First-principles data

Pd<sub>2</sub>PtH<sub>2</sub> (R3m, No. 160)
functional: DFT-PBEsol
formation enthalpy: -0.11 eV atom⁻¹

Re4Tc (R-3m)
functional: DFT-r2SCAN
formation enthalpy: 0.04 eV atom⁻¹